First-principles data

Formula & Symmetry & Case & Functional & Remark & Result \\
\hline
CrPuO3 & Pnma & - & r²SCAN+U & - & mean Bader basin volume (Cr) 7.3 Å³; mean Bader basin volume (Pu) 16.9 Å³; mean Bader basin volume (O) 11.1 Å³ \\
intermetallic Y$_2$RuGa$_6$ & P-3m1, trigonal & - & r²SCAN & - & states at the Fermi level 0.64 per eV per atom \\
chromium iron cobalt silicide (CrFeCoSi) & F-43m, cubic & - & r²SCAN & - & computed whole band gap of the insulating spin 1.39 eV \\
CrVO4 & Imma & - & r²SCAN+U & - & mean Bader basin volume (Cr) 7.6 Å³; mean Bader basin volume (V) 6.6 Å³; mean Bader basin volume (O) 11.6 Å³ \\
CaNiIO$_6$ & P312, trigonal & - & r²SCAN & - & energy above hull 0.0 meV/atom; cohesive energy 4.09 eV/atom; density 4.80 g/cm³; formation energy with spin-orbit coupling -1.299 eV/atom \\
lanthanum rhodium zinc antimonide (La$_2$Rh$_4$ZnSb$_3$) & P-4m2, tetragonal & - & r²SCAN & - & plasma frequency 3.09 eV; rms Fermi velocity 4.08 ×10⁵ m/s; resistivity times mean free path 22.2 ×10⁻¹⁶ Ω m²; lowest plasma frequency 1.93 eV; highest plasma frequency 3.53 eV; resistivity times mean free path along best axis 17.2 ×10⁻¹⁶ Ω m² \\
CaAgZn2Ga2 & P-3m1 & - & r²SCAN & - & unscreened plasma energy of free electrons 6.09 eV; least unscreened plasma energy over polarisations 4.74 eV; lowest plasmon 12.58 eV; plasmonic quality −ε1/ε2 at 633 nm 0.40; sunlight absorbed by an opaque piece 34 %; daylight through a 10 nm film 23 % \\
HgGaSbTe & R3m, rhombohedral & - & r²SCAN+rVV10 & - & elastic constant (C11) 79.0 GPa; elastic constant (C12) 30.5 GPa; elastic constant (C13) 30.3 GPa; elastic constant (C33) 98.4 GPa; elastic constant (C44) 20.1 GPa; elastic constant (C14) -7.4 GPa \\
BaSb$_2$As & C2/m, monoclinic & - & r²SCAN+rVV10 & - & volume 32.6 Å³/atom \\
intermetallic NiPdSn & P2$_1$/m, monoclinic & 119Sn Mössbauer effect & r²SCAN & - & isomer shift against CaSnO3 or SnO2 (Sn) 1.64 mm/s; quadrupole splitting (Sn) 0.56 mm/s; field gradient Vzz (Sn) -6.54 ×10²¹ V/m²; field gradient's asymmetry (Sn) 0.40 \\
yttrium silver sulfide (Y$_3$AgS) & Pnma, orthorhombic & - & r²SCAN+rVV10 & - & electrons per atom (filled shells, Y 4d) 2.1; band centre from the Fermi level (filled shells, Y 4d) -1.96 eV; electrons per atom (filled shells, Ag 4d) 9.7; band centre from the Fermi level (filled shells, Ag 4d) -5.23 eV; electrons per atom (filled shells, S 3p) 4.6; band centre from the Fermi level (filled shells, S 3p) -5.18 eV \\
zirconium nickel arsenide (Zr$_3$Ni$_6$As$_5$) & Pmmn, orthorhombic & - & r²SCAN & - & nearest neighbours (Ni–As) 2.27 Å; nearest neighbours (Zr–As) 2.78 Å \\
lithium calcium antimonide (LiCaSb) & Pnma, orthorhombic & - & r²SCAN & - & electrons per atom (filled shells, Sb 5s) 1.7; band centre from the valence band top (filled shells, Sb 5s) -8.86 eV; electrons per atom (filled shells, Sb 5p) 4.9; band centre from the valence band top (filled shells, Sb 5p) -1.97 eV \\
iron protactinium vanadium oxide (FePaV$_2$O$_8$) & Cm, monoclinic & - & r²SCAN+U & - & electron density of states mass 5.4 m_e; effective density of conduction states at 300 K 3.2e+20 per cm³; distance to the next conduction band of its spin 0.00 eV; distance to the conduction bottom of the other spin 0.09 eV; hole mass 4.4 m_e; hole density of states mass 4.4 m_e \\
C$_6$H$_7$ClO$_4$S & P2$_1$2$_1$2$_1$, orthorhombic & - & r²SCAN+rVV10 & - & electron mass (along a) 3.9 m_e; electron mass (along b) 6.5 m_e; electron mass (along c) 7.3 m_e \\
Au$_3$Ge$_2$Sb$_2$ & C2/m, monoclinic & - & r²SCAN & - & electrons per atom (filled shells, Sb 5s) 1.9; band centre from the Fermi level (filled shells, Sb 5s) -9.13 eV; electrons per atom (filled shells, Sb 5p) 3.2; band centre from the Fermi level (filled shells, Sb 5p) -3.15 eV \\
intermetallic La$_8$Co$_2$In & C2/m, monoclinic & - & r²SCAN & - & elastic constant (C44) 19.3 GPa; elastic constant (C55) 8.0 GPa; elastic constant (C66) 23.4 GPa; elastic constant (C15) 4.7 GPa; elastic constant (C25) -5.6 GPa; elastic constant (C35) -2.9 GPa \\
intermetallic Ca$_4$RhAg & C2/c, monoclinic & - & r²SCAN & - & bulk modulus 30 GPa \\
CaNi2SiP & I4mm & - & r²SCAN & metallic, and in good metals electrons carry most of the heat & bulk over shear modulus 1.69; longitudinal sound speed 6.66 km/s; transverse sound speed 3.83 km/s; mean sound speed 4.26 km/s; Debye temperature 519 K; minimum lattice thermal conductivity 1.3 W/(m K) \\
Sc$_2$MnFeSi$_2$C & Cm, monoclinic & - & r²SCAN & - & volume 14.1 Å³/atom \\
intermetallic MnNiRhZn & F-43m, cubic & - & r²SCAN & - & unscreened plasma energy of free electrons 4.54 eV; lowest plasmon 14.41 eV; plasmonic quality −ε1/ε2 at 633 nm 0.22; sunlight absorbed by an opaque piece 42 %; daylight through a 10 nm film 27 %; mean interband ε2 from 800 to 2500 nm 32 \\
Zn$_2$SiS$_4$ & I-42m, tetragonal & - & r²SCAN & - & electron mass (in the ab plane) 0.27 m_e; electron mass (along c) 0.84 m_e \\
KTcH$_2$F$_8$ & P-1, triclinic & - & r²SCAN+rVV10 & - & electron density of states mass 20 m_e; effective density of conduction states at 300 K 2.3e+21 per cm³; distance to the next conduction band of its spin 3.66 eV; distance to the conduction bottom of the other spin 0.86 eV; hole density of states mass 24 m_e; effective density of valence states at 300 K 2.9e+21 per cm³ \\
intermetallic Hf$_2$CuAu & P4mm, tetragonal & - & r²SCAN & - & mean Bader charge (Cu) -0.53 e; mean Bader charge (Au) -1.22 e \\
intermetallic Mg$_{23}$Ga$_6$ & Fm-3m, cubic & - & r²SCAN & - & interband ε2 (3 eV) 7.1; interband ε2 (5 eV) 1.5 \\
intermetallic Ba$_3$Sn$_4$ & P4$_2$/mnm, tetragonal & - & r²SCAN & - & energy above hull 7 meV/atom; cohesive energy 3.51 eV/atom; density 5.56 g/cm³; formation energy with spin-orbit coupling -0.777 eV/atom \\
Ag2Al3 & P1 & - & r²SCAN & - & absorption of a small sphere in water (400 to 700 nm) 9.4 μm²/μm³; absorption of a small sphere in water (700 to 1350 nm) 1.8 μm²/μm³ \\
intermetallic TaPd$_8$Zn$_2$ & C2/m, monoclinic & - & r²SCAN & - & computed band gap with spin-orbit coupling 0.00 eV \\
titanium palladium nitride (Ti$_2$PdN) & Cmcm, orthorhombic & - & r²SCAN & - & permittivity at 633 nm (ε1) 0.13; permittivity at 633 nm (ε2) 21 \\
lithium calcium ruthenium chloride (Li$_2$CaRuCl$_8$) & P-1, triclinic & - & r²SCAN+rVV10 shifted to the HSE06 gap & - & refractive index at long wavelengths 1.94; electronic permittivity 3.78; refractive index at 589 nm 2.29; birefringence at long wavelengths 0.158; birefringence at 589 nm 0.713; onset of direct absorption at 1 per μm 2.09 eV \\
intermetallic Sr$_4$Pd$_2$In$_3$ & C2/m, monoclinic & - & r²SCAN & - & permittivity at 633 nm (ε1) -9.5; permittivity at 633 nm (ε2) 11 \\
lithium lead magnesium oxide (Li$_2$PbMgO$_4$) & I-4m2, tetragonal & - & r²SCAN & - & energy of formation -1.92 eV/atom \\